crystal & symmetry & system & functional & remark & result \\
\hline
monoclinic hafnium oxide & - & interstitial Ag, net spin 1 μB at charge +2 and 0 μB at charge +1 & DFT (r2SCAN) & one vibration describes it poorly; such values missed their lab check & effective vibrational quantum ħΩ at charge +2 along the generalized coordinate Q between charge states +2 and +1 13 meV; Huang–Rhys factor S for relaxation in charge state +1 from the geometry of charge state +2 75; effective vibrational quantum ħΩ at charge +1 along the generalized coordinate Q between charge states +2 and +1 15 meV; 0 K emission peak width (FWHM) for capture of a CBM electron by the +2 charge state 0.40 eV \\
InGaZnO4 & P2/m & Zn on In's site, with its cations ordered, on the In site with 6 O neighbours at a mean 2.19 Å, net spin 2 μB at charge +1 and 1 μB at charge 0 & HISS & one vibration describes it poorly; such values missed their lab check & effective vibrational quantum ħΩ at charge +1 along the generalized coordinate Q between charge states +1 and 0 24 meV; Huang–Rhys factor S for relaxation in charge state 0 from the geometry of charge state +1 65; effective vibrational quantum ħΩ at charge 0 along the generalized coordinate Q between charge states +1 and 0 23 meV; 0 K emission peak width (FWHM) for capture of a CBM electron by the +1 charge state 0.36 eV \\